chlorinated α-Al2O3(0001) (5.1 terminal Cl/nm², 5.1 bridging OH/nm²), Ti atom (in C9H21O3Ti; bonded to 3 O, and to 3 O of the surface) of the adsorbed product of the step O-H* + Ti(OiPr)4 → O-Ti(OiPr)3* + iPrOH, 0.73 nm⁻² coverage / r2SCAN ΔSCF on r2SCAN+rVV10 geometries (remark: not checked against measurements; the product may have lower forms; less sure for a transition metal in a compound) / initial-state part of the Ti 2p3/2 shift (relative to Ti bonded to 4 O in gaseous Ti(OiPr)4) 3.92 eV
hydroxylated anatase TiO2(001), with 4.7 terminal OH per nm², surface Ti atom (bonded to 4 O, and to 2 F of the adsorbate; 1.7 Å below the adsorbate-free surface's top heavy atom) beside reacted NF3 (split into NO (with O from the slab, with no bond to the surface) and 3 × F (on Ti)), coverage 0.78 per nm² / r2SCAN ΔSCF on r2SCAN+rVV10 geometries (remark: its lab check passed, but had no case like this; the real surface's full reconstruction is left out; other products may be lower; less sure for a transition metal in a compound) / initial-state component of the Ti 2p3/2 binding energy shift with respect to the substrate line 0.24 eV